Calculated properties

auric selenide (Au2Se3) in Fdd2 | SevenNet-l3i5 (machine-learned potential) | G_Hill: 9.07 GPa | E_VRH: 24.39 GPa | Hill-averaged Poisson ratio: 0.344 | speed of sound (longitudinal, polycrystalline): 2.124 km s⁻¹ | vt (polycrystal): 1.035 km s⁻¹ | Debye temperature from elastic constants: 118.8 K
SnAl5 in C2/m | SevenNet-0 (machine-learned potential) (remark: doubtful: it relaxed to a cell whose proportions differ from the given one's by over 8%) | G_Hill: 11.22 GPa | E_VRH: 31.38 GPa
Ge2Si in Imm2 | DFT (PBEsol) | G_Hill: 53.83 GPa | E_VRH: 131.2 GPa
GaP in P63mc, on the lattice of InP | GFN1-xTB (tight binding) | G_Hill: 28.60 GPa | E_VRH: 64.74 GPa | elastic stiffness coefficient c11: 71.35 GPa | elastic stiffness coefficient c12: 11.79 GPa | elastic stiffness coefficient c13: 7.17 GPa | elastic stiffness coefficient c33: 69.04 GPa; vs experiment: unstrained GaP (F-43m): Young's modulus 142 GPa; unstrained GaP (zincblende, F-43m): shear modulus 58 GPa (isotropic polycrystal average)
ordered Sn0.0625Ge0.0625Si0.875 in P-4m2 | GFN1-xTB (tight binding) | G_Hill: 41.60 GPa | E_VRH: 106.8 GPa | elastic stiffness coefficient c11: 143.0 GPa | elastic stiffness coefficient c12: 41.42 GPa | elastic stiffness coefficient c13: 61.72 GPa | elastic stiffness coefficient c33: 123.1 GPa
tetragonal PdO in P42/mmc | r2SCAN meta-GGA | G_Hill: 36.63 GPa | E_VRH: 103.0 GPa | elastic stiffness coefficient c11: 248.4 GPa | elastic stiffness coefficient c12: 99.09 GPa | elastic stiffness coefficient c13: 163.3 GPa | elastic stiffness coefficient c33: 353.9 GPa
TaSbO5 in Pmc21 | MACE-MPA-0+D3(BJ) (machine-learned potential) (remark: doubtful) | G_Hill: 79.72 GPa | E_VRH: 209.6 GPa | Hill-averaged Poisson ratio: 0.315 | speed of sound (longitudinal, polycrystalline): 6.760 km s⁻¹ | vt (polycrystal): 3.514 km s⁻¹ | Debye temperature from elastic constants: 485.1 K
lutetium orthoniobate (LuNbO4) in Cmmm | MACE-MPA-0 (machine-learned potential) | G_Hill: 77.82 GPa | E_VRH: 202.8 GPa | Hill-averaged Poisson ratio: 0.303 | speed of sound (longitudinal, polycrystalline): 6.268 km s⁻¹ | vt (polycrystal): 3.332 km s⁻¹ | Debye temperature from elastic constants: 470.2 K
MgCdZn2O4 in P1 | SevenNet-0 (machine-learned potential) | G_Hill: 28.75 GPa | E_VRH: 79.10 GPa | maximum phonon frequency at Γ (simulation cell): 564.8 cm^-1 | total-energy difference E − E(ordered Pm): -0.118 meV per atom
wurtzite AlAs in P63mc | DFT (PBE) | G_Hill: 38.43 GPa | E_VRH: 96.87 GPa | structural energy difference relative to the P63/mmc form: -237.2 meV per atom; vs experiment: AlAs (F-43m): shear modulus 44 GPa, Young's modulus 116 GPa
α-titanium in P63/mmc | MEAM (force field) | G_Hill: 45.55 GPa | E_VRH: 120.1 GPa | elastic stiffness coefficient c11: 170.6 GPa | elastic stiffness coefficient c12: 80.59 GPa | elastic stiffness coefficient c13: 74.96 GPa | elastic stiffness coefficient c33: 187.3 GPa; vs experiment: shear modulus 44.8 GPa (99.0% Ti), Young's modulus 105 GPa (293 K), C11 162.4 GPa (hcp, single crystal, 298 K), C12 92 GPa (hcp), C13 66 GPa (single crystal), C33 180.7 GPa (hcp, single crystal, 298 K)
Fe2GaP in P21 | PET-OMat-S (machine-learned potential) | G_Hill: 85.13 GPa | E_VRH: 215.5 GPa | Hill-averaged Poisson ratio: 0.266 | speed of sound (longitudinal, polycrystalline): 5.966 km s⁻¹ | vt (polycrystal): 3.370 km s⁻¹ | Debye temperature from elastic constants: 490.7 K
WSeO6 in P4/mmm | PET-OMat-S (machine-learned potential) | G_Hill: 111.6 GPa | E_VRH: 266.9 GPa | elastic stiffness coefficient c11: 452.1 GPa | elastic stiffness coefficient c12: 10.77 GPa | elastic stiffness coefficient c13: -10.36 GPa | elastic stiffness coefficient c33: 432.8 GPa
B2NAs in P3m1 | PET-OMat-S (machine-learned potential) | G_Hill: 76.45 GPa | E_VRH: 199.8 GPa | elastic stiffness coefficient c11: 229.5 GPa | elastic stiffness coefficient c12: 145.8 GPa | elastic stiffness coefficient c13: 89.66 GPa | elastic stiffness coefficient c33: 481.8 GPa
tritin tetranitride (Sn3N4) in P31c | DFT (PBEsol) | G_Hill: 43.97 GPa | E_VRH: 117.4 GPa | elastic stiffness coefficient c11: 179.2 GPa | elastic stiffness coefficient c12: 90.78 GPa | elastic stiffness coefficient c13: 84.88 GPa; vs experiment: Sn3N4 (γ, spinel, Fd-3m): shear modulus 64 GPa (nanoindentation)
Zr3TiSnAl3 in Pm | PET-OMat-S (machine-learned potential) | G_Hill: 50.00 GPa | E_VRH: 128.8 GPa